ordered InAs0.625Sb0.375 in Pm, +1.5% (100) biaxial strain by GGA-PBE → energy relative to the unstrained cell 3.759 meV/atom, mean in-plane stress, positive in tension 1.215 GPa
Sr2ZnN2 in I4/mmm, +1% (100) biaxial strain by LDA → energy relative to the unstrained cell 2.101 meV/atom, mean in-plane stress, positive in tension 1.854 GPa
MnSe in I-4m2, -1% (110) biaxial strain by MACE-MPA-0 (machine-learned potential) (remark: doubtful) → energy relative to the unstrained cell 0.700 meV/atom, mean in-plane stress, positive in tension -0.416 GPa
HfGeSi4N8 in I-4, +0.5% uniaxial strain parallel to [001] by GGA-PBEsol → energy relative to the unstrained cell 0.060 meV/atom, uniaxial stress, positive in tension 0.448 GPa
CdHgSTe in P3m1, +1% (0001) biaxial strain by GGA-PBEsol → energy relative to the unstrained cell 1.247 meV/atom, mean in-plane stress, positive in tension 0.749 GPa
Ti3NbC4 in P-43m, -2% uniaxial strain parallel to [110] by SevenNet-l3i5 (machine-learned potential) → energy relative to the unstrained cell 2.347 meV/atom, uniaxial stress, positive in tension -2.796 GPa
LiZr4N4Cl4 in R-3m, -1.5% (0001) biaxial strain by PBE+D3(BJ) → energy relative to the unstrained cell 6.455 meV/atom, mean in-plane stress, positive in tension -4.139 GPa
Na2CoAlO4 in C2/m, -2.4% uniaxial strain parallel to [001] by PET-MAD-S 1.6 (machine-learned potential) → energy relative to the unstrained cell 4.957 meV/atom, uniaxial stress, positive in tension -7.136 GPa
Co2PdPtCu4 in P4mm, +1.5% biaxial strain in the (001) plane, other dimensions held by EAM (force field) → energy relative to the unstrained cell 4.748 meV/atom, mean in-plane stress, positive in tension 3.998 GPa
ordered Sn0.5Ge0.5Se in R-3m, -0.5% (0001) biaxial strain by r²SCAN → energy relative to the unstrained cell 0.362 meV/atom, mean in-plane stress, positive in tension -0.473 GPa
HfWO5 in C2, +2.4% (100) biaxial strain by GGA-PBEsol → energy relative to the unstrained cell 10.51 meV/atom, mean in-plane stress, positive in tension 5.944 GPa
Ruddlesden–Popper LiLaTiO4, -0.75% (001) biaxial strain by PET-OMAD-S (machine-learned potential) (remark: doubtful: it relaxed to a cell whose proportions differ from the given one's by over 8%) → energy relative to the unstrained cell 1.249 meV/atom, mean in-plane stress, positive in tension -2.099 GPa